r2SCAN+rVV10 gives a Ni4Cu3Zn(100) slab (space group I4/mmm) (4.0 Å slab) a net magnetization of 0.22 μB/atom.
DFT (r2SCAN) predicts that a RhCo2(100) slab (space group P4/nmm) (10.3 Å slab) has a net magnetization of 1.52 μB/atom.
hybrid DFT (HSE06) predicts that an InCrO2(11-20) slab (space group R-3m) (9.0 Å slab) has a net magnetization of 0.75 μB/atom.
LDA (VWN) predicts that Ba2RuAlO6 (space group Fm-3m) (remark: not the ground state) has a net magnetization of 0.24 μB/atom.
PBEsol+SOC predicts that a NdRh2Ge2(100) slab (space group I4/mmm) (4.1 Å slab) has a net magnetization of 0.71 μB/atom.
optPBE-vdW predicts that a Pu2Pt(001) slab (space group Pnma) (9.2 Å slab) has a net magnetization of 3.87 μB/atom.
DFT (r2SCAN) predicts that TiWCo4Ni2 (space group Pmm2) has a net magnetization of 0.22 μB/atom.
hybrid DFT (HSE06) gives Cr2O3 (space group Immm) (remark: not the ground state) a net magnetization of 1.20 μB/atom.
DFT (r2SCAN) predicts that MnAu3 (space group I4/mmm) has a net magnetization of 1.11 μB/atom.